Sn substituting for Nb in amorphous NbN, site average | RPBE on r2SCAN geometries (remark: not checked against measurements; a learned potential made the glass; sites were chosen for an easy hop of the host's atom) | jump barrier into an adjacent niobium vacancy 0.74 eV
Sb on Nb's site in amorphous NbN, mean over sites | RPBE on r2SCAN geometries (remark: not checked against measurements; a learned potential made the glass; some hops end in hardly any well; sites were chosen for an easy hop of the host's atom) | jump barrier into an adjacent niobium vacancy 0.72 eV | excess activation energy of vacancy-mediated hopping over Nb's own (hop barrier difference less vacancy binding) -1.21 eV